r2SCAN meta-GGA predicts that Al diffusion along the Σ7 (321)[-111] symmetric tilt grain boundary in bcc Mo (remark: this method missed its lab check) has an activation enthalpy of diffusion in the [-111] direction, including any defect formation enthalpy of 1.85 eV, an activation enthalpy of diffusion in the [1-45] direction, including any defect formation enthalpy of 3.61 eV, a change in diffusion activation energy from bulk to boundary (direction of lowest activation energy) of -2.60 eV and a Qgb − Qv + E_seg (minimum over directions, E_seg < 0 for segregation) of -3.00 eV.